Simulation summary

At the r²SCAN+U level, LiMnRhO$_{4}$ (space group P3$_{1}$21) shows a modulus of rigidity of 64 GPa and a modulus of elasticity of 167 GPa.
According to r2SCAN, RbW4O12 (space group Im-3m) has a modulus of rigidity of 144.2 GPa and a modulus of elasticity of 362 GPa.
According to r2SCAN, Co8Al (space group I4/mmm) has a modulus of rigidity of 92 GPa and a modulus of elasticity of 239 GPa.
At the r2SCAN level, TaVO$_{3}$F$_{4}$ (space group Cc) shows a modulus of rigidity of 10 GPa and a modulus of elasticity of 23 GPa.
At the r2SCAN level, Mn$_{3}$SnC (space group Pm$\bar{3}$m) shows a modulus of rigidity of 62 GPa and a modulus of elasticity of 152 GPa.
According to r2SCAN, Ag$_{2}$TaSbO$_{6}$ (space group Imma) has a modulus of rigidity of 73 GPa and a modulus of elasticity of 187 GPa.
At the r2SCAN level, Fe$_{8}$B$_{15}$C (space group P1) shows a modulus of rigidity of 232 GPa and a modulus of elasticity of 560 GPa.
At the r2SCAN level, LaPdBi (space group P6$_{3}$mc) shows a modulus of rigidity of 28 GPa and a modulus of elasticity of 76 GPa. Experiment gives LaPdBi (half-Heusler, F-43m) a Young's modulus of 83 GPa (polycrystal, spark plasma sintered, PEM).